Calculated properties

Q: What does r²SCAN give for Pb on Hf's site in monoclinic HfO2 (P21/c) (charge 0, atom: Hf with 7 O at 2.04 to 2.25 Å, 3.5 Å from the defect)?
A: The ground-state partial charge on hafnium from Bader analysis is 2.65 e and the shift in the QTAIM atomic charge of Hf from its value in the defect-free crystal is 0.00 e.